Simulation summary

[DFT (PBEsol)] ordered Hf₀.₅Zr₀.₅O₂ in Pc, Inᵢ migration, an ordered alloy, path: the lowest for long-range travel along one line, charge +1 (remark: a rival form or path lies close; not checked against measurements): minimum eigenvalue of ΔPij = Pij(saddle) − ⟨Pij(ground state)⟩, averaged over orientations, P being the elastic dipole tensor (positive for expansion) = -0.4 eV, intermediate principal component of the activation elastic dipole, saddle point minus orientation-averaged ground state (positive if it expands the crystal) = 3.1 eV, largest principal value of the saddle-point elastic dipole tensor relative to the orientationally averaged ground-state dipole tensor (positive for lattice expansion) = 17.1 eV
[DFT (PBEsol)] MgO in Fm3̄m, Gaᵢ migration, path: the lowest for long-range travel, charge +3 (remark: a rival form or path lies close; not checked against measurements): minimum eigenvalue of ΔPij = Pij(saddle) − ⟨Pij(ground state)⟩, averaged over orientations, P being the elastic dipole tensor (positive for expansion) = -17.5 eV, intermediate principal component of the activation elastic dipole, saddle point minus orientation-averaged ground state (positive if it expands the crystal) = 8.9 eV, largest principal value of the saddle-point elastic dipole tensor relative to the orientationally averaged ground-state dipole tensor (positive for lattice expansion) = 10.7 eV
[DFT (PBEsol)] cubic GaAs, Pᵢ migration, path: the lowest for long-range travel, charge +1 (remark: a rival form or path lies close; the same calculation in r2SCAN missed its lab check): minimum eigenvalue of ΔPij = Pij(saddle) − ⟨Pij(ground state)⟩, averaged over orientations, P being the elastic dipole tensor (positive for expansion) = -6.2 eV, intermediate principal component of the activation elastic dipole, saddle point minus orientation-averaged ground state (positive if it expands the crystal) = 0.5 eV, largest principal value of the saddle-point elastic dipole tensor relative to the orientationally averaged ground-state dipole tensor (positive for lattice expansion) = 4.4 eV
[RPBE] fcc Ir, diffusion of Ir-site Co via Ir vacancies, path: the lowest for long-range travel (remark: the same calculation in PBEsol missed its lab check): minimum eigenvalue of ΔPij = Pij(saddle) − ⟨Pij(ground state)⟩, averaged over orientations, P being the elastic dipole tensor (positive for expansion) = -1.0 eV, intermediate principal component of the activation elastic dipole, saddle point minus orientation-averaged ground state (positive if it expands the crystal) = 3.3 eV, largest principal value of the saddle-point elastic dipole tensor relative to the orientationally averaged ground-state dipole tensor (positive for lattice expansion) = 13.6 eV